First-principles data

Crystal	Symmetry	Case	Theory	Remark	Relative volume change [%]
CsRb₃Pd₂H₈	No. 81	under 4 GPa pressure	HSE06	-	-18.29
Cd₃HgZn₄Se₈	No. 160	under 3 GPa pressure	r²SCAN	-	-4.660
La₃Ni₂N₆	No. 139	under 1.5 GPa pressure	r²SCAN	-	-0.888
XeF₄	No. 87	under 2 GPa pressure	HSE06+D3	doubtful: two programs disagree under rVV10	-12.05
GeC	P3m1	at 6 GPa	HSE06	-	-2.837
NaLi₂CrO₄	No. 121	under 5 GPa pressure	r²SCAN	-	-8.822
K2NiF4-type Sr₂RuO₄	-	under 5 GPa pressure	r²SCAN	-	-3.078
Ba₂NiAg₃Si₂	No. 156	under 4 GPa pressure	r²SCAN	-	-6.033